Calculated properties

- γ-TaNO(001) surface, 19.2 Å film: DFT (PBEsol) ionisation energy 6.10 eV
- tetragonal CaSc$_{2}$In$_{9}$ [P4/mmm, no. 123], neutral calcium self-interstitial ($\mathrm{Ca_{i}}$), 24-atom cell: r²SCAN+D3(BJ)-ATM DOS within ~0.4 eV of E$_{F}$ 0.422 states/eV per atom
- CdI2-type HfTe$_{2}$, tantalum dopant on a hafnium site (TaHf), 1 in 9: r²SCAN+rVV10 (remark: doubtful: it includes the strain energy of another functional's geometry) substitutional energy 2.06 eV
- tetragonal KMnF$_{3}$ [I4/mcm, no. 140], gold dopant on a manganese site (AuMn), 1 in 8: r2SCAN meta-GGA cell length a 5.900 Å, lattice parameter c 8.465 Å, mean dopant–neighbour distance over the 6 closest atoms 2.335 Å, change in average atomic volume 1.760 %
- monoclinic Zr$_{2}$CoGe$_{2}$(010) surface [C2/m, no. 12], 7.9 Å film: DFT (PBEsol) γ$_{surf}$ 2.28 J/m²
- trigonal Ta$_{4}$W$_{5}$ [P-3m1, no. 164]: DFT (PBEsol) lowest optical phonon frequency at Γ (imaginary shown as negative) 105.4 1/cm
- VIr3In2 [P4/mmm], (110) surface, 8.2 Å film: DFT (PBEsol) DOS within ~0.2 eV of E$_{F}$ 0.743 states/eV per atom
- trigonal Mg$_{6}$PtGa$_{2}$ [P31m, no. 157], indium dopant on a magnesium site (InMg) (13-fold site), 1 in 36: HSE12 DOS within ~0.4 eV of E$_{F}$ 0.285 states/eV per atom